| compound | space group | case | functional | result |
|---|---|---|---|---|
| monoclinic NbCaBa2Se6 | #12 | - | r2SCAN meta-GGA | density of states within about 0.2 eV of the Fermi energy 0.399 states/eV per atom |
| orthorhombic Ag3Pt2Sc2Hf | #38 | under an applied pressure of 10 GPa | OFR2 | density of states within about 0.2 eV of the Fermi energy 0.530 states/eV per atom |
| RuCo4Si5 | Cmmm | - | vdW-DF2 | density of states within about 0.2 eV of the Fermi energy 0.571 states/eV per atom; spin polarisation in the vicinity of the Fermi level -13.08 %; largest local spin magnetic moment μ_spin 0.506 μ_B |
| monoclinic CuAu2La2 | #12 | - | r²SCAN+SOC | density of states within about 0.2 eV of the Fermi energy 0.718 states/eV per atom |
| hexagonal CrTiAs | #189 | - | LAK | density of states within about 0.2 eV of the Fermi energy 0.583 states/eV per atom |
| Sc2LiGa2 | P4/mbm | - | SCAN | density of states within about 0.2 eV of the Fermi energy 0.719 states/eV per atom |
| tetragonal CuMnAl4 | #123 | - | DFT-LDA | density of states within about 0.2 eV of the Fermi energy 0.272 states/eV per atom |
| rhombohedral VNb2N3 | #155 | uniaxial [1-100] strain of +2.4% | DFT (PBEsol) | density of states within about 0.2 eV of the Fermi energy 0.141 states/eV per atom; E_strained − E_unstrained 8.155 meV/atom; tension-positive uniaxial stress 11.13 GPa |